Computed values

Calculations on hcp Ag [P63/mmc] (started as hcp) with PBEsol yield a c-axis resistivity–mean free path product of 8.669 10⁻¹⁶ Ω m².

Calculations on rock-salt magnesium sulphide [Fm-3m, no. 225] with LAK yield a harmonic mean of the directional hole effective masses of 0.567 m_0.